Calculated properties

We ran PBEsol+DMFT on a Si-for-P substitution in α-CuP2O4H4 (25% Si-doped) and found that its maximum PM-phase persistent d-shell moment is 0.847 μ_B and its max. instantaneous d moment is 0.942 μ_B.